Calculated properties

orthorhombic PbCl2; r²SCAN+rVV10; lattice vibrational free energy at 50 K 20 meV per atom; lattice vibrational free energy at 100 K 13 meV per atom; lattice vibrational free energy at 200 K -16 meV per atom; lattice vibrational free energy at 298 K -56 meV per atom; lattice vibrational free energy at 600 K -223 meV per atom; lattice vibrational free energy at 1000 K -504 meV per atom
Ba2Nb15O32 (R-3); r2SCAN; lattice vibrational free energy at 50 K 64 meV per atom; lattice vibrational free energy at 100 K 63 meV per atom; lattice vibrational free energy at 200 K 53 meV per atom; lattice vibrational free energy at 298 K 37 meV per atom; lattice vibrational free energy at 600 K -51 meV per atom; lattice vibrational free energy at 1000 K -223 meV per atom
BaMgTe2 (Pnma); r²SCAN+rVV10; lattice vibrational free energy at 50 K 19 meV per atom; lattice vibrational free energy at 100 K 11 meV per atom; lattice vibrational free energy at 200 K -19 meV per atom; lattice vibrational free energy at 298 K -60 meV per atom; lattice vibrational free energy at 600 K -232 meV per atom; lattice vibrational free energy at 1000 K -519 meV per atom
Pb2CdO2Cl2 (C2/m); r²SCAN+rVV10; lattice vibrational free energy at 50 K 33 meV per atom; lattice vibrational free energy at 100 K 28 meV per atom; lattice vibrational free energy at 200 K 5 meV per atom; lattice vibrational free energy at 298 K -28 meV per atom; lattice vibrational free energy at 600 K -171 meV per atom; lattice vibrational free energy at 1000 K -419 meV per atom